Formula & Symmetry & System & Method & Calculated E$_g$ [eV] \\
\hline
CaVAsO$_6$ & #8 & +0.5% biaxial strain in the (001) plane & mBJ & 3.1 \\
ordered AlSb$_{0.25}$As$_{0.75}$ & #215 & +3% uniaxial strain along [001] & GW (G0W0@PBE) & 1.2 \\